r2SCAN meta-GGA predicts that a neutral La vacancy in LaPt2Al3 [P6/mmm] (36-atom cell, from the pure elements) has a formation enthalpy of 4.58 eV.

r2SCAN meta-GGA predicts that a (100)-oriented surface of Pd8SbTe2 [C2/m] (21.4-Å-thick slab) has a work function of 4.57 eV.

HSE06 hybrid DFT gives the neutral S vacancy (V_{S}) (6-fold site) in SrCuBiS3 [Cmcm] (pure-element reservoirs, 36-atom supercell) (remark: doubtful: it includes the strain energy of another functional's geometry) a formation enthalpy of 2.68 eV.

BEEF-vdW predicts that a neutral interstitial C atom (C_{i}) in WMo8 [I4/mmm] (27-atom supercell, W-rich conditions) (remark: doubtful: it includes the strain energy of another functional's geometry) has a formation enthalpy of 1.90 eV.

r2SCAN meta-GGA gives a neutral Si vacancy (4-fold site) in La2Ni4GeSi3 [P-4m2] (30-atom cell) a mean outward relaxation of the nearest neighbours around the defect of 0.122 Å and a maximum atomic displacement in the host lattice of 0.128 Å.

DFT (PBEsol) gives a (11-20)-oriented surface of ScZrN2 [R-3m] (11.2-Å-thick slab) (remark: doubtful) a density of electronic states g(E) within roughly 0.2 eV on either side of the Fermi level of 0.311 states/eV per atom.

PET-OMat-S (machine-learned potential) gives MgMnZn6 [Amm2] (remark: doubtful: it relaxed to a cell whose proportions differ from the given one's by over 8%) a formation energy from the elements of 0.00 eV per atom.

r2SCAN+D3(BJ) predicts that a two-dimensional (2D) nanosheet of Sc4C2F3 [P-3m1] (2L) has a work function of 3.68 eV.